First-principles data

Within r2SCAN0, LaLu<sub>2</sub>TaO<sub>7</sub> (Cmcm) (ε<sub>biax</sub> = -0.75% in the (001) plane) is found to have a strong-absorption onset (α = 10 μm⁻¹) of 6.994 eV, a reflectance (589 nm) of 10.62 %, a refractive index at 589 nm of 1.967, an extinction coefficient at 589 nm of 0.000, a refractive index at 193 nm of 2.398 and an extinction coefficient at 193 nm of 0.002.
HfRuGa<sub>2</sub> (Cmcm) was studied in r2SCAN, where its calculated bandgap equals 0.00 eV.
Cs<sub>2</sub>NaMnH<sub>6</sub> (P-3m1) (ε<sub>biax</sub> = +3% in the (0001) plane) was studied in PBEsol+DMFT, where its calculated bandgap equals 0.78 eV.
Within PBEsol, ZnAu<sub>5</sub>P (P4/mmm) (remark: without LO-TO splitting) is found to have a highest-frequency Γ mode without LO–TO splitting of 226 cm-1.